Simulation summary

r2SCAN+rVV10 shifted to the HSE06 gap gives tetragonal K3Sn2Br7 (potassium tin bromide) (I4/mmm, no. 139) a computed onset above band gap of 0.00 eV, an onset of direct absorption at 10 per μm of 2.01 eV, a direct absorption at 589 nm of 12 per μm and an efficiency of an ideal solar cell 0.5 μm thick by direct absorption of 32.9 %. r2SCAN shifted to the HSE06 gap predicts that monoclinic Ca2ScF7 (calcium scandium fluoride) (P21/c, no. 14) has a refractive index at long wavelengths of 1.52, an electronic permittivity of 2.30, a refractive index at 589 nm of 1.52, a birefringence at long wavelengths of 0.006, a birefringence at 589 nm of 0.006 and a Abbe number of 95. r2SCAN gives orthorhombic CaRuGa2 intermetallic (Pnma, no. 62) an interband ε2 (0.5 eV) of 53, an interband ε2 (0.75 eV) of 33, an interband ε2 (1 eV) of 28, an interband ε2 (1.25 eV) of 22, an interband ε2 (1.5 eV) of 14 and an interband ε2 (2 eV) of 15. r2SCAN predicts that tetragonal Y3PdCu2 intermetallic (P4/mmm, no. 123) has a wavelength (dip in reflectance) of 420 nm and a reflectance (dip in reflectance) of 29 %. r2SCAN predicts that orthorhombic YRuZn2 intermetallic (Pnma, no. 62) has a resistivity times mean free path along worst axis of 33.7 ×10⁻¹⁶ Ω m². r2SCAN+rVV10 gives Co3RhTe8 (C2/m) a wavelength (dip in reflectance) of 740 nm and a reflectance (dip in reflectance) of 49 %. r2SCAN predicts that orthorhombic ScFe5Al7 intermetallic (Imm2, no. 44) has a shear modulus of 87.5 GPa, a Young's modulus of 214 GPa, a Poisson ratio of 0.22, a density of 4.66 g/cm³, a hydrostatic bulk modulus of 128 GPa and a universal anisotropy index of 0.43. r2SCAN gives orthorhombic Ca8In2Si (calcium indium silicide) (Immm, no. 71) a magnetic moment of 0.14 μB/atom. r2SCAN predicts that trigonal BiAlV2O8 (bismuth aluminum vanadium oxide) (P-3m1, no. 164) has an energy above hull of 74 meV/atom, a cohesive energy of 5.57 eV/atom, a density of 4.85 g/cm³ and a formation energy with spin-orbit coupling of -2.367 eV/atom. r2SCAN gives orthorhombic La3Pt4As4 (lanthanum platinum arsenide) (Immm, no. 71) a mean Bader charge (La) of 1.66 e, a mean Bader charge (Pt) of -0.85 e and a mean Bader charge (As) of -0.39 e. r2SCAN gives hexagonal Hf6PtSe2 (hafnium platinum selenide) (P-62m, no. 189) a bulk modulus of 141 GPa. r2SCAN gives tetragonal Nb2CrPd9 intermetallic (P4/mmm, no. 123) a magnetic moment of 0.36 μB/atom. r2SCAN gives tetragonal CdNa2SiS4 (I-4, no. 82) a mean Bader charge (Na) of 0.87 e, a mean Bader charge (Cd) of 0.93 e, a mean Bader charge (Si) of 2.71 e and a mean Bader charge (S) of -1.34 e. r2SCAN gives orthorhombic ordered Mg1.5Zn4.5Ga (Immm, no. 71) a permittivity at 633 nm (ε1) of -25 and a permittivity at 633 nm (ε2) of 29. r2SCAN predicts that rhombohedral Ca2LaAg2Sn2 intermetallic (R-3m, no. 166) has a states at Fermi level with spin-orbit coupling of 0.37 per eV per atom. r2SCAN+rVV10 gives tetragonal Cs4GeSe4 (P42/nmc, no. 137) a distance to the next valence band of 0.00 eV. r2SCAN+rVV10 gives Ba3AuP (P21/m) a mean Bader basin volume (Ba) of 42.9 Å³, a mean Bader basin volume (Au) of 45.9 Å³ and a mean Bader basin volume (P) of 43.3 Å³. r2SCAN gives Zr3SnC (Cmcm) a reflectance (450 nm) of 46 %, a reflectance (550 nm) of 43 %, a reflectance (633 nm) of 46 % and a reflectance (650 nm) of 47 %. r2SCAN predicts that tetragonal LaB2C2 (I4/mcm, no. 140) has a permittivity at 633 nm (ε1) of 4.7 and a permittivity at 633 nm (ε2) of 6.2. r2SCAN+U gives monoclinic CePO4 an electrons per atom (filled shells, Ce 5d) of 1.1, a band centre from the valence band top (filled shells, Ce 5d) of -5.61 eV, an electrons per atom (filled shells, Ce 4f) of 1.2, a band centre from the valence band top (filled shells, Ce 4f) of -0.23 eV, an electrons per atom (filled shells, P 3p) of 1.0 and a band centre from the valence band top (filled shells, P 3p) of -7.26 eV. r2SCAN predicts that monoclinic Ca2Pt2Al3 intermetallic (C2/m, no. 12) has a states at Fermi level with spin-orbit coupling of 0.32 per eV per atom and a cohesive energy with spin-orbit coupling of 4.56 eV/atom. r2SCAN shifted to the HSE06 gap gives rhombohedral GdGaO3 (gadolinium gallium oxide) (R-3c, no. 167) an onset of direct absorption at 1 per μm of 5.85 eV, a computed onset above band gap of 0.01 eV, an onset of direct absorption at 10 per μm of 5.96 eV, a direct absorption at 589 nm of 0.00 per μm and an efficiency of an ideal solar cell 0.5 μm thick by direct absorption of 0.0 %. r2SCAN+rVV10 predicts that tetragonal Ag2MnAlTe4 (silver manganese aluminum telluride) (I-4, no. 82) has a band centre from the Fermi level (filled shells, Te 5s) of -11.13 eV, an electrons per atom (filled shells, Te 5p) of 4.6 and a band centre from the Fermi level (filled shells, Te 5p) of -2.52 eV. r2SCAN predicts that tetragonal Mn2CoPt intermetallic (P4/mmm, no. 123) has an elastic constant (C11) of 276 GPa, an elastic constant (C12) of 143 GPa, an elastic constant (C13) of 145 GPa, an elastic constant (C33) of 262 GPa, an elastic constant (C44) of 125 GPa and an elastic constant (C66) of 117 GPa.